Compound, Case, Method, Magnetization integrated over the atomic spheres of the SiBr at 81.56 fs [Bohr magnetons], Magnetization integrated over the atomic spheres of the SiBr at 95.44 fs [Bohr magnetons], Magnetization integrated over the atomic spheres of the SiBr at 107.73 fs [Bohr magnetons], Magnetization integrated over the atomic spheres of the SiBr at 122.6 fs [Bohr magnetons]
surface formed when 6.8 Br atoms per nm² are added to clean Si(100) with p(2×2) dimer buckling, "recoil ejection of SiBr from the surface, one run with SiBr recoiling as a unit at an initial 16.57 eV along the outward normal, bound to the surface by 3 Si–Si bonds, its Si starting 2.10 Å below the uppermost atom, 1.18 nm² supercell at 0 K", r²SCAN molecular dynamics, 0.23, 0.27, 0.18, 0.19